{"formula": "O diffusion along the coincidence interface of Rh(111) with β-Si3N4(0001)", "case": "matched at 25:3 surface cells, rotated by 30°, Si3N4 strained by 2% and 2%", "xc": "PBEsol", "remark": "the same calculation in r2SCAN missed its lab check; an idealized interface; metastable, as the host can rebuild around the defect", "segregation energy relative to the most stable site in bulk Rh (negative = favourable) [eV]": -2.51}
{"formula": "w-ZnO with 8.33% S on the anion sublattice", "case": "stress-free, Zn48O44S4 cell", "xc": "r²SCAN+rVV10", "Zn effective coordination number": 3.8, "mean Zn bond length [Å]": 1.982, "O effective coordination number": 4.0, "mean O bond length [Å]": 1.973, "S effective coordination number": 4.0, "mean S bond length [Å]": 2.277}
{"formula": "InGaZnO4 (R3m) with Te on 11.1% of the Ga sites (1.4×10²¹ cm⁻³)", "case": "crystal with Ga and Zn in separate layers, periodic array of neutral dopants, at the undoped r2SCAN lattice, site symmetry m, no spin-orbit coupling", "xc": "r2SCAN", "remark": "not checked against measurements; another form is close in energy, and other methods may prefer it", "calculated lowest majority-spin in-gap impurity band centre, E − E_VBM [eV]": 0.24, "calculated E_min(IB, majority spin) − E_VBM for the lowest in-gap impurity band [eV]": 0.01, "calculated maximum energy of the lowest majority-spin defect band in the gap above the valence band edge [eV]": 0.30, "filling fraction of the lowest in-gap impurity band in the majority spin channel [%]": 100, "Te weight of the lowest majority-spin impurity band in the band gap [%]": 19, "share of the lowest majority-spin impurity band in the gap residing on Te's neighboring atoms [%]": 50}
{"formula": "hydroxylated (-111) face of monoclinic-phase HfO2 with singly coordinated OH at 2.3 nm⁻² and bridging OH at 2.3 nm⁻²", "case": "band of the Hf-O stretch of OH bonded to two Hf (mixed with the bend of OH bonded to two Hf; antisymmetric Hf-O stretch of O bonded to four Hf; the lower in wavenumber of 2 such; one mode per cell) at the reacting site before the step O-H* + O-Hf(OH)3* → (O)2Hf(OH)2* + H2O (earlier: HfCl4 binds at O-H and loses Cl as HCl, then H2O replaces the grafted group's Cl with OH, releasing HCl (three times)), 1.3 nm² cell", "xc": "PBEsol", "average length of the bonds undergoing the stretching vibration [Å]": 2.172}
{"formula": "anatase titanium(IV) oxide", "case": "Y_Ti, net spin 2 μB at charge +1 and 1 μB at charge 0", "xc": "r2SCAN", "remark": "the same atoms are lower as another defect; the carrier changes its orbital on the way; the host also self-traps holes; from an extrapolated curve; such barriers missed their lab check, and real ones can be far lower", "classical hole capture barrier at charge 0 from the configuration coordinate diagram [eV]": 0.17, "activation barrier for capture of a hole at charge 0, Marcus model [eV]": 0.17}
{"formula": "alpha-quartz silicon(IV) oxide", "case": "P_Si–V_Si, net spin 1 μB at charge 0 and 0 μB at charge -1, in a metastable form at charge 0", "xc": "r2SCAN", "total mass-weighted distortion ΔQ (0/-1) [amu^½ Å]": 6.93, "largest shift in atomic position between the relaxed 0 and -1 charge states [Å]": 0.60}
{"formula": "thermal ALD of ZrSi2 on Si-terminated ZrSi2(021) (axes c < a < b) from ZrF4, then SiH3CH3", "case": "doses: 10 Pa for 2 s then 100 Pa for 10 s, with 5 s purges", "xc": "a mean-field microkinetic model on RPBE//rev-vdW-DF2 (worse than guessing on published processes)", "remark": "this model missed its lab check; saturation is unsure, as dense layers rebuild the surface; no growth of ZrSi2; that may be false, as this functional puts deposition too far uphill", "net Si GPC at 100 °C [atoms/nm²]": 0.00, "net Zr GPC at 100 °C [atoms/nm²]": 0.00, "net Si GPC at 200 °C [atoms/nm²]": 0.00, "net Zr GPC at 200 °C [atoms/nm²]": 0.00}
{"formula": "interstitial H near the interface of nitrided SiO2 on Si(110)", "case": "5.1 Å into the amorphous SiO2 from interface 2, bonded to 1 O at charge +1, bonded to 1 Si at charge -1, Fermi level at the VBM of Si, against H2 molecules", "xc": "HISS", "remark": "one site in one model; its depth differs with its charge; not checked against measurements", "E_form(q = +1) [eV]": 0.40, "E_form(q = -1) [eV]": 2.41}
{"formula": "clean W(110) surface", "case": "one impact of a neutral 50 eV Ar atom, incident at 30° from the normal, on a line that passes 0.55 Å from W at the top and 0.63 Å from W 2.1 Å below the top, slab at 0 K, at the moment of the greatest force on the projectile", "xc": "r²SCAN molecular dynamics", "remark": "one trajectory, not a mean", "net force on the projectile [eV/Å]": 128.3, "projectile–W nearest-neighbor distance [Å]": 1.38, "depth of the impinging particle referenced to the topmost atom of the host (positive downwards) [Å]": -1.23, "kinetic energy carried by the projectile [eV]": 11.46}
{"formula": "a-InGaZnO4 at a low density of 5.53 g/cm³", "case": "Zn atom (bonded to 4 O; 3.95 Å from the defect) at interstitial H (charge +1; as a hydroxyl; nearest metals Ga at 2.3 Å, Zn at 2.3 Å, Zn at 2.7 Å, Ga at 2.8 Å and In at 3.0 Å)", "xc": "LAK on r²SCAN geometries", "remark": "such values missed their lab check; a learned potential made the glass", "QCC C_Q for Zn-67 [MHz]": -20.2}
{"formula": "an extra Ag atom in amorphous Si3N4", "case": "charge +2, mean over cells' lowest sites", "xc": "r2SCAN", "remark": "a learned potential made the glass; charge or spin leaves the guest in some cells; the guest binds to a flaw of the glass in some cells", "net atomic charge of Ag from Bader analysis [e]": 0.68, "net spin moment [Bohr magnetons]": 1}
{"formula": "interstitial hydrogen near the interface between Al2O3 and Ge(001)", "case": "6.8 Å into the Ge from interface 2, the lower (001) face of Ge against Al2O3, bonded to 2 Ge at charge +1, bonded to 1 Ge at charge -1", "xc": "HSE06", "remark": "one site in one model", "net magnetic moment (spin only) in charge state 0 [Bohr magnetons]": 1, "distance from the H atom to its nearest bonded neighbor, Ge, in the 0 charge state [Å]": 1.679, "Q(H) from IAO analysis, charge state 0 [e]": -0.07, "Hirshfeld spin moment of the Ge atom carrying the most spin, charge state 0 [Bohr magnetons]": 0.20}
{"formula": "clean Ru(0001) surface", "case": "band of the antisymmetric Ti-N stretch of N bonded to two C, Ru and Ti (mixed with the skeletal bend at N bonded to two C, Ru and Ti; one mode per cell) at the reacting site after the step Ti(NMe2)4 → Ti(NMe2)3* + NMe2*, 1.0 nm² cell", "xc": "PBEsol", "remark": "the product may have lower forms", "average length of the bonds undergoing the stretching vibration [Å]": 2.036}
{"formula": "gaseous TiMe3", "case": "name: trimethyltitanium", "xc": "binary-encounter-Bethe (BEB) theory on G0W0 levels//ωB97X-D3(BJ)", "remark": "not checked against measurements", "σ_ion (total, electron impact, 50 eV) [Å²]": 14.3, "σ_ion (total, electron impact, 70 eV) [Å²]": 14.9, "σ_ion (total, electron impact, 100 eV) [Å²]": 14.3, "σ_ion (total, electron impact, 200 eV) [Å²]": 11.2, "σ_ion (total, electron impact, 500 eV) [Å²]": 6.54, "σ_ion (total, electron impact, 1000 eV) [Å²]": 3.95}
{"formula": "the gas-phase ligand exchange InF3 + SiH2Cl2 → InHF2 + SiHCl2F", "xc": "CCSD(T)//ωB97X-D3(BJ)", "remark": "not checked against measurements; its basis overbinds saddles with such heavy atoms, so the barrier is probably too low", "ΔH‡ (298 K, singlet path, vs. separated reactants) [kJ/mol]": -10.3}
{"formula": "amorphous 4:1:1 indium-gallium-zinc oxide", "case": "O atom (bonded to 2 In and 1 Ga at 1.91 to 2.17 Å), defect-free, quenched sample 5", "xc": "HSE06 on r²SCAN geometries", "remark": "such values missed their lab check; a learned potential made the glass", "¹⁷O quadrupole coupling C_Q (eQV_zz/h) [MHz]": 3.29}